TaF4I + HI → TaF3I2 + HF (gas-phase protonolysis) | transition-state theory with Eckart tunneling on PW6B95-D3(BJ)//ωB97X-D3(BJ) (remark: the same calculation in ωB97M-V missed its lab check on rates) | log10 of the rate constant in cm³ molecule⁻¹ s⁻¹ (100 °C, high-pressure limit) -19.2 | log10 of the rate constant in cm³ molecule⁻¹ s⁻¹ (200 °C, high-pressure limit) -18.0 | log10 of the rate constant in cm³ molecule⁻¹ s⁻¹ (300 °C, high-pressure limit) -17.2 | log10 of the rate constant in cm³ molecule⁻¹ s⁻¹ (400 °C, high-pressure limit) -16.6
the gas-phase protolysis SiH2I2 + CH3CH2OH → SiHI2OCH2CH3 + H2 | transition-state theory with Eckart tunneling on CCSD(T)//ωB97X-D3(BJ) (remark: the same calculation in ωB97M-V missed its lab check on rates; its basis overbinds saddles with such heavy atoms, so the barrier is probably too low) | log10 of the rate constant in cm³ molecule⁻¹ s⁻¹ (100 °C, high-pressure limit) -30.6 | log10 of the rate constant in cm³ molecule⁻¹ s⁻¹ (200 °C, high-pressure limit) -27.5 | log10 of the rate constant in cm³ molecule⁻¹ s⁻¹ (300 °C, high-pressure limit) -25.4 | log10 of the rate constant in cm³ molecule⁻¹ s⁻¹ (400 °C, high-pressure limit) -23.8
Rh(Me-amd)(CO)2 + Si2H6 → Rh(Me-amd)(SiH3)2(CO)2 oxidative addition in the gas phase, Me-amd: N,N'-dimethylacetamidinate | transition-state theory with Eckart tunneling on ωB97M-V//ωB97X-D3(BJ) (remark: this method missed its lab check on rates; may be far slower at low pressure) | log10 of the rate constant in cm³ molecule⁻¹ s⁻¹ (100 °C, high-pressure limit) -21.3 | log10 of the rate constant in cm³ molecule⁻¹ s⁻¹ (200 °C, high-pressure limit) -20.0 | log10 of the rate constant in cm³ molecule⁻¹ s⁻¹ (300 °C, high-pressure limit) -19.1 | log10 of the rate constant in cm³ molecule⁻¹ s⁻¹ (400 °C, high-pressure limit) -18.4
gas-phase silyl group transfer between InCl3 and Si2Cl6 producing In(SiCl3)Cl2 and SiCl4 | transition-state theory with Eckart tunneling on PW6B95-D3(BJ)//ωB97X-D3(BJ) (remark: not checked against measurements) | log10 of the rate constant in cm³ molecule⁻¹ s⁻¹ (100 °C, high-pressure limit) -33.2 | log10 of the rate constant in cm³ molecule⁻¹ s⁻¹ (200 °C, high-pressure limit) -29.5 | log10 of the rate constant in cm³ molecule⁻¹ s⁻¹ (300 °C, high-pressure limit) -27.0 | log10 of the rate constant in cm³ molecule⁻¹ s⁻¹ (400 °C, high-pressure limit) -25.3
the gas-phase reaction Al(CH3CH(CH3)O)(CH3)2 + SiCl(OSiH3)3 → Al(CH3CH(CH3)O)(CH3)Cl + Si(CH3)(OSiH3)3, second reactant: a molecular model of a chloride; surface modeled: silica | transition-state theory with Eckart tunneling on ωB97M-V//ωB97X-D3(BJ) (remark: not checked against measurements; the pair has a much lower bound form, so the molecule may stay on the site instead; another of the model's groups binds in the highest saddle, which may lie too low) | log10 of the rate constant in cm³ molecule⁻¹ s⁻¹ (100 °C, high-pressure limit) -25.6 | log10 of the rate constant in cm³ molecule⁻¹ s⁻¹ (200 °C, high-pressure limit) -24.1 | log10 of the rate constant in cm³ molecule⁻¹ s⁻¹ (300 °C, high-pressure limit) -23.0 | log10 of the rate constant in cm³ molecule⁻¹ s⁻¹ (400 °C, high-pressure limit) -22.2
the gas-phase protolysis Nb(CH3)3Cl2 + CH3OH → Nb(CH3O)(CH3)3Cl + HCl | transition-state theory with Eckart tunneling on PBE0-D3(BJ)//ωB97X-D3(BJ) (remark: the same calculation in ωB97M-V missed its lab check on rates) | log10 of the rate constant in cm³ molecule⁻¹ s⁻¹ (100 °C, high-pressure limit) -17.0 | log10 of the rate constant in cm³ molecule⁻¹ s⁻¹ (200 °C, high-pressure limit) -16.4 | log10 of the rate constant in cm³ molecule⁻¹ s⁻¹ (300 °C, high-pressure limit) -15.9 | log10 of the rate constant in cm³ molecule⁻¹ s⁻¹ (400 °C, high-pressure limit) -15.6
abstraction reaction Si(CH3)4 + CF3 → Si(CH2)(CH3)3 + CHF3 in the gas phase | transition-state theory with Eckart tunneling on PW6B95-D3(BJ)//ωB97X-D3(BJ) | log10 of the rate constant in cm³ molecule⁻¹ s⁻¹ (100 °C, high-pressure limit) -16.7 | log10 of the rate constant in cm³ molecule⁻¹ s⁻¹ (200 °C, high-pressure limit) -16.1 | log10 of the rate constant in cm³ molecule⁻¹ s⁻¹ (300 °C, high-pressure limit) -15.7 | log10 of the rate constant in cm³ molecule⁻¹ s⁻¹ (400 °C, high-pressure limit) -15.3
abstraction reaction SiCl(CH3)3 + GeH3 → Si(CH3)3 + GeH3Cl in the gas phase | transition-state theory with Eckart tunneling on ωB97M-V//ωB97X-D3(BJ) | log10 of the rate constant in cm³ molecule⁻¹ s⁻¹ (100 °C, high-pressure limit) -30.5 | log10 of the rate constant in cm³ molecule⁻¹ s⁻¹ (200 °C, high-pressure limit) -26.9 | log10 of the rate constant in cm³ molecule⁻¹ s⁻¹ (300 °C, high-pressure limit) -24.5 | log10 of the rate constant in cm³ molecule⁻¹ s⁻¹ (400 °C, high-pressure limit) -22.8
TiFI3 + HF → TiF2I2 + HI (gas-phase protonolysis) | transition-state theory with Eckart tunneling on PBE0-D3(BJ)//ωB97X-D3(BJ) (remark: the same calculation in ωB97M-V missed its lab check on rates) | log10 of the rate constant in cm³ molecule⁻¹ s⁻¹ (100 °C, high-pressure limit) -16.8 | log10 of the rate constant in cm³ molecule⁻¹ s⁻¹ (200 °C, high-pressure limit) -15.9 | log10 of the rate constant in cm³ molecule⁻¹ s⁻¹ (300 °C, high-pressure limit) -15.3 | log10 of the rate constant in cm³ molecule⁻¹ s⁻¹ (400 °C, high-pressure limit) -14.8
gas-phase ligand exchange between GeCl3CH3 and Al(CH3)3 to form GeCl2(CH3)2 and Al(CH3)2Cl | transition-state theory with Eckart tunneling on PW6B95-D3(BJ)//ωB97X-D3(BJ) (remark: not checked against measurements) | log10 of the rate constant in cm³ molecule⁻¹ s⁻¹ (100 °C, high-pressure limit) -22.7 | log10 of the rate constant in cm³ molecule⁻¹ s⁻¹ (200 °C, high-pressure limit) -21.2 | log10 of the rate constant in cm³ molecule⁻¹ s⁻¹ (300 °C, high-pressure limit) -20.2 | log10 of the rate constant in cm³ molecule⁻¹ s⁻¹ (400 °C, high-pressure limit) -19.4
GeClF3 + HF → GeF4 + HCl (gas-phase protonolysis) | transition-state theory with Eckart tunneling on CCSD(T)//ωB97X-D3(BJ) (remark: the same calculation in ωB97M-V missed its lab check on rates; its basis overbinds saddles with such heavy atoms, so the barrier is probably too low) | log10 of the rate constant in cm³ molecule⁻¹ s⁻¹ (100 °C, high-pressure limit) -28.0 | log10 of the rate constant in cm³ molecule⁻¹ s⁻¹ (200 °C, high-pressure limit) -24.9 | log10 of the rate constant in cm³ molecule⁻¹ s⁻¹ (300 °C, high-pressure limit) -22.8 | log10 of the rate constant in cm³ molecule⁻¹ s⁻¹ (400 °C, high-pressure limit) -21.3
TiF4 + CH3CH2OH → Ti(CH3CH2O)F3 + HF (gas-phase protonolysis) | transition-state theory with Eckart tunneling on PBE0-D3(BJ)//ωB97X-D3(BJ) (remark: the same calculation in ωB97M-V missed its lab check on rates) | log10 of the rate constant in cm³ molecule⁻¹ s⁻¹ (100 °C, high-pressure limit) -16.2 | log10 of the rate constant in cm³ molecule⁻¹ s⁻¹ (200 °C, high-pressure limit) -15.8 | log10 of the rate constant in cm³ molecule⁻¹ s⁻¹ (300 °C, high-pressure limit) -15.5 | log10 of the rate constant in cm³ molecule⁻¹ s⁻¹ (400 °C, high-pressure limit) -15.3
Ir(C2H4)(acac) + CH3OH → IrH(C2H4)(CH3O)(acac) (gas phase, oxidative addition), acac: acetylacetonate | transition-state theory with Eckart tunneling on r²SCAN-D4//ωB97X-D3(BJ) (remark: the same calculation in ωB97M-V missed its lab check on rates; overstated, as the saddle lies below the reactants; may be far slower at low pressure) | log10 of the rate constant in cm³ molecule⁻¹ s⁻¹ (100 °C, high-pressure limit) -9.4 | log10 of the rate constant in cm³ molecule⁻¹ s⁻¹ (200 °C, high-pressure limit) -9.3 | log10 of the rate constant in cm³ molecule⁻¹ s⁻¹ (300 °C, high-pressure limit) -9.3 | log10 of the rate constant in cm³ molecule⁻¹ s⁻¹ (400 °C, high-pressure limit) -9.5
AlH(CH3)(OH) + H2O → AlH(OH)2 + CH4 (gas-phase protonolysis) | transition-state theory with Eckart tunneling on r²SCAN-D4//ωB97X-D3(BJ) (remark: the same calculation in ωB97M-V missed its lab check on rates; overstated, as the saddle lies below the reactants) | log10 of the rate constant in cm³ molecule⁻¹ s⁻¹ (100 °C, high-pressure limit) -10.4 | log10 of the rate constant in cm³ molecule⁻¹ s⁻¹ (200 °C, high-pressure limit) -11.0 | log10 of the rate constant in cm³ molecule⁻¹ s⁻¹ (300 °C, high-pressure limit) -11.3 | log10 of the rate constant in cm³ molecule⁻¹ s⁻¹ (400 °C, high-pressure limit) -11.5
the gas-phase reaction MoO2(acac)2 + SiH(NH2)3 → MoH(O)(OSi(NH2)3)(acac)2, second reactant: a molecular model of a hydride on nitride; surface modeled: silicon nitride; acac: acetylacetonate | transition-state theory with Eckart tunneling on PBE0-D3(BJ)//ωB97X-D3(BJ) (remark: not checked against measurements) | log10 of the rate constant in cm³ molecule⁻¹ s⁻¹ (100 °C, high-pressure limit) -27.9 | log10 of the rate constant in cm³ molecule⁻¹ s⁻¹ (200 °C, high-pressure limit) -25.6 | log10 of the rate constant in cm³ molecule⁻¹ s⁻¹ (300 °C, high-pressure limit) -24.0 | log10 of the rate constant in cm³ molecule⁻¹ s⁻¹ (400 °C, high-pressure limit) -22.9
gas-phase abstraction Rh(EtCp)(CO)2 + Cl → Rh(cyclo[C(CH2CH2)CHCHCHCH])(CO)2 + HCl | transition-state theory with Eckart tunneling on r²SCAN-D4//ωB97X-D3(BJ) (remark: not checked against measurements; the pair may be trapped as a complex) | log10 of the rate constant in cm³ molecule⁻¹ s⁻¹ (100 °C, high-pressure limit) -9.4 | log10 of the rate constant in cm³ molecule⁻¹ s⁻¹ (200 °C, high-pressure limit) -9.4 | log10 of the rate constant in cm³ molecule⁻¹ s⁻¹ (300 °C, high-pressure limit) -9.4 | log10 of the rate constant in cm³ molecule⁻¹ s⁻¹ (400 °C, high-pressure limit) -9.4